Calculated properties

Calculations on WCo2 in Fd-3m with PET-OMat-S (machine-learned potential) yield a VRH shear modulus G of 119.7 GPa, a VRH-averaged elastic modulus E of 306.5 GPa, a second-order elastic constant C11 of 380.0 GPa, a second-order elastic constant C12 of 158.4 GPa, a second-order elastic constant C44 of 126.0 GPa and a Poisson's ratio (Voigt–Reuss–Hill average) of 0.280.

With PBEsol+D3, we obtain for zinc-blende indium arsenide (-1.5% biaxial strain in the (001) plane) a strain energy of 2.877 meV/atom and a mean in-plane normal stress in the tension-positive convention of -1.141 GPa.

With DFT-PBEsol, we obtain for TiY3O6 in P-62m (+2.25% biaxial strain in the (0001) plane) a volume of 17.2 Å³ per atom.

With GFN1-xTB (tight binding), we obtain for wurtzite aluminum arsenide in P6_3mc a lowest optical-branch frequency at the BZ center (negative for an imaginary mode) of 38.16 1/cm.

Calculations on FeCoPtNi in Pmmm (+0.8% biaxial strain in the (001) plane) with EAM (force field) yield a volume of 11.8 Å³ per atom.

Calculations on t-selenium (+2% biaxial strain in the (0001) plane) with r²SCAN+D3(BJ) (remark: doubtful) yield a lattice parameter along the a axis of 4.411 Å. Experimentally, unstrained Se (P3121) has a = 4.35, c = 4.95 Å (286 K).

Calculations on SnHfSr2O6 in P4/m (+1% biaxial strain in the (001) plane) with DFT (LDA) yield a volume of 13.3 Å³ per atom.

Calculations on cubic Laves phase lanthanum dialuminide in Fd-3m with r²SCAN+SOC yield a volume of 22.4 Å³ per atom.